With HSE06@PBE, we obtain for cubic ordered Cd₀.₅Zn₀.₅In₂O₄ in No. 216 (+1.5% strain applied along the [001] axis) a calculated smallest valence-to-conduction band gap at the same k-point of 2.607 eV.